DFT results

BaCaC2O6 in P21/m by hybrid DFT (HSE06) => calculated electronic band gap 6.72 eV